## Mo<sub>2</sub>ZnC in P-6m2, hexagonal
BLYP results
theoretical band gap: 0.00 eV

## FrAgHgS2 in I-4m2
HSE06 results
theoretical band gap: 1.20 eV

## PtPd3 in Pmm2
HSE06 results
remark: doubtful
theoretical band gap: 0.00 eV

## In<sub>2</sub>NAs in P3m1, trigonal, +3% biaxial strain in the (10-10) plane
TM results
theoretical band gap: 0.00 eV

## Cd<sub>3</sub>BAsO<sub>3</sub> in P6<sub>3</sub>/mmc, hexagonal
r2SCAN results
theoretical band gap: 0.00 eV

## Sn2Se3S in Fmm2, on the lattice of Pb2Se3S
r2SCAN results
theoretical band gap: 0.00 eV

## zinc-blende GeC
B3LYP results
theoretical band gap: 3.06 eV

## MgBeC<sub>4</sub> in Cmmm, orthorhombic
HSE06 results
theoretical band gap: 3.24 eV